Calculated properties

a-HfO₂ functionalized with OH at 6.7 groups/nm², Si atom (bonded to N and 3 C) of intact adsorbed SiMe3(NMe2), coverage 0.84 per nm² by PBEsol ΔSCF on r²SCAN+rVV10 geometries (remark: its lab check passed, but had no case like this; one small patch, and a learned potential made the glass) → Si 2p3/2 BE (vs. E_vac of the adsorbate-free surface, one-point calibration to experiment) 105.31 eV
buckled-dimer Si₀.₅Ge₀.₅(100)p(2×2) surface without adsorbates, surface Si atom (bonded to Si and 3 Ge; 1.6 Å below the surface's top heavy atom) by HSE06 ΔSCF on r²SCAN+rVV10 geometries (remark: one random arrangement of the alloy) → Si 2p3/2 photoelectron peak position on a vacuum-referenced binding-energy scale calibrated with one experimental line 104.20 eV, Si 2p3/2 binding energy shift relative to the substrate peak -0.02 eV
dried amorphous SiO2, with strained, exposed Si and 1.4 free OH per nm², surface Si atom (bonded to 3 O, and to Cl of the adsorbate; 1.5 Å below the adsorbate-free surface's top heavy atom) beside reacted BCl3 (split into BCl2 (on O) and Cl (on Si)), coverage 0.69 per nm² by r²SCAN ΔSCF on r²SCAN+rVV10 geometries (remark: its lab check passed, but had no case like this; one small patch, and a learned potential made the glass; the surface is metastable, as it has a lower form; other products may be lower) → Si 2p3/2 BE (vs. E_vac of the adsorbate-free surface, one-point calibration to experiment) 109.17 eV, Si 2p3/2 binding energy shift relative to the substrate peak 0.36 eV, Si 2p3/2 CLS in the initial-state approximation, relative to the substrate peak 0.45 eV, screening component of the substrate-referenced silicon 2p3/2 binding-energy shift -0.09 eV
(2×1)-reconstructed Si(100) surface with one Si–NH₂ and one Si–H per dimer, all Si–NH₂ on the same side of the row, surface Si atom (bonded to H and 2 Si, and to O of the adsorbate; 1.6 Å below the adsorbate-free surface's top heavy atom) beside reacted MoO2Cl2 (split into Cl2MoO (on N) and O (on Si)), coverage 0.85 per nm² by r²SCAN ΔSCF on r²SCAN+rVV10 geometries (remark: its lab check passed, but had no case like this; other products may be lower) → Si 2p3/2 BE (vs. E_vac of the adsorbate-free surface, one-point calibration to experiment) 104.51 eV, Si 2p3/2 binding energy shift relative to the substrate peak 1.26 eV, Si 2p3/2 CLS in the initial-state approximation, relative to the substrate peak 0.63 eV, screening component of the substrate-referenced silicon 2p3/2 binding-energy shift 0.63 eV
hydroxylated α-Al₂O₃(0001) termination with 15.3 μ-OH/nm², Si atom (in C8H11O2Si; bonded to 2 O and C, and to O of the surface) of the adsorbed product of the step O-H* + SiPh(OMe)3 → O-SiPh(OMe)2* + MeOH, coverage 0.73 per nm² by PBEsol ΔSCF on r²SCAN+rVV10 geometries (remark: its lab check passed, but had no case like this; the product may have lower forms) → Si 2p3/2 BE (vs. E_vac of the adsorbate-free surface, one-point calibration to experiment) 106.18 eV
clean Si-Co-Si trilayer-terminated CoSi₂(111), Si atom (in SiH3; bonded to 3 H, and to Co of the surface) of reacted SiH4 (split into SiH3 (on Co) and H (on Co and Si)), coverage 0.91 per nm² by r²SCAN ΔSCF on r²SCAN+rVV10 geometries (remark: its lab check passed, but had no case like this; other products may be lower) → EB(Si 2p3/2) (EF = 0, calibrated to one experimental line) 99.12 eV, Si 2p3/2 binding energy shift relative to the substrate peak -0.27 eV, Si 2p3/2 CLS in the initial-state approximation, relative to the substrate peak -1.04 eV, screening component of the substrate-referenced silicon 2p3/2 binding-energy shift 0.77 eV
bare NiSi(010), in the setting Pnma, whose b is the shortest axis, surface Si atom (bonded to H, 4 Ni and Si; 0.1 Å above the adsorbate-free surface's top heavy atom) beside reacted trisilylamine (split into H7NSi3 (on Ni and Si), H (on Si) and H (on Ni)), coverage 0.89 per nm² by RPBE ΔSCF on r²SCAN+rVV10 geometries (remark: its lab check passed, but had no case like this; the thin slab distorts; the surface is metastable, as it has a lower form; other products may be lower) → EB(Si 2p3/2) (EF = 0, calibrated to one experimental line) 99.30 eV, Si 2p3/2 binding energy shift relative to the substrate peak -0.37 eV
bare cubic TaN(100), distorted, Si atom (in H4NSi2; bonded to 3 H and N) of reacted trisilylamine (split into SiH2 (on N and Ta), 3 × H (on Ta) and H4NSi2 (on N and Ta)), coverage 0.65 per nm² by PBEsol ΔSCF on r²SCAN+rVV10 geometries (remark: its lab check passed, but had no case like this; the thin slab distorts; the surface is metastable, as it has a lower form; the slab is probably too thin, so it may be 0.4 eV off; other products may be lower) → EB(Si 2p3/2) (EF = 0, calibrated to one experimental line) 101.28 eV